HISS + one-dimensional multiphonon theory with HSE06 coupling run on alpha-quartz silica, Si-site Ir, total magnetic moment 2 μB for q = +1 and 3 μB for q = 0, metastable configuration at q = +1 (remark: from an extrapolated curve; such values missed their lab check badly, and real capture can be far faster) finished: hole capture cross section by direct multiphonon emission at 300 K for the defect in charge state 0 = 2.9e-17 cm²
r²SCAN+rVV10 run on AlHMe2 adsorbed on bare Rh(111), coverage 1.01 per nm², reacted: split into AlC2H6 (on Rh) and H (on Rh), 1 Al-H bond opened (remark: this method missed its lab check; counts from the monomer, though the vapour can be largely dimers; other products may be lower) finished: adsorption energy of the reacted state relative to the gas-phase molecule (negative if exothermic) = -3.51 eV
HSE06 on r²SCAN geometries run on non-crystalline InGaZnO4 formed by cooling at 270 kelvin per picosecond, O atom (bonded to 1 In, 1 Ga and 2 Zn at 1.85 to 2.14 Å), pristine, quenched model 2 (remark: such values missed their lab check; a learned potential made the glass) finished: ¹⁷O C_Q = -3.87 MHz
r²SCAN-D4//ωB97X-D3(BJ) run on gas-phase dissociative ionization e⁻ + RuCp(allyl)(CO) → RuCp(CO) + allyl⁺ + 2 e⁻ (remark: not checked against measurements) finished: reaction threshold energy from thermochemistry at 0 K = 11.75 eV
HSE06 hybrid DFT run on rutile (titanium dioxide), Ti vacancy, charge -3, spin 1/2, about C1 symmetry, nucleus: O with 2 Ti at 1.75 to 1.85 Å, 2.8 Å from the atom with the most spin (remark: this charge is never the stable one) finished: isotropic part of the ¹⁷O hyperfine tensor = -4.11 MHz, ¹⁷O dipolar hyperfine coupling T (A∥ = a_iso + 2T) = -3.46 MHz, quadrupolar coupling constant χ of oxygen-17 = -0.82 MHz, nuclear quadrupole coupling asymmetry η = 0.13, net unpaired spin inside the atomic Voronoi polyhedron = 0.021 electrons, site-projected net spin of s character (PAW sphere) = 0.001 electrons
HSE06 hybrid DFT run on interstitial N2 molecule in amorphous In-Ga-Zn oxide (In:Ga:Zn = 1:1:2), site: beside a void, species at charge 0: N2 molecule, metal bonds: none for one N and Zn at 2.31 Å for the other, Fermi level: CBM, reference: N2 gas (remark: a learned potential made the glass; not checked against measurements; without dispersion; one site in one model) finished: E^f (q = 0) = 0.88 eV
ωB97M(2)//PBE0-D3(BJ) run on the gas-phase reaction GeCl4 + H2S → GeCl3(SH) + HCl (remark: not checked against measurements) finished: enthalpy of reaction at 298 K = 14.0 kJ mol⁻¹
HSE06-D3(BJ) on r²SCAN+rVV10 geometries run on parallel bilayer InSe sliding from the AbbA BccB to the AbbA CaaC configuration, -2% in-plane biaxial strain, sites labeled bottom to top, uppercase for anions and lowercase for cations (remark: not checked against measurements) finished: change in the electrostatic potential step (top vacuum minus bottom vacuum) = 11.6 mV, 2D ferroelectric polarization (half the magnitude of the out-of-plane dipole change per area on switching) = 0.052 pC/m